La₂YIn₃Se₆ (C2/m) was studied in SevenNet-0 (machine-learned potential) (remark: without LO-TO splitting), where its highest zone-center phonon frequency equals 146 cm-1.
Within PET-MAD-S 1.6 (machine-learned potential), SnHg₄Se₂Te₃ (R3m) (remark: without LO-TO splitting) is found to have a highest zone-center phonon frequency of 148 cm-1.
Within PET-OMat-S (machine-learned potential), K4Cu2PSb (Amm2) (remark: without LO-TO splitting) is found to have a highest zone-center phonon frequency of 342 cm-1.
Ga₃PBi₂ (P4/mmm) was studied in HSE06 hybrid DFT (remark: without LO-TO splitting), where its highest zone-center phonon frequency equals 178 cm-1.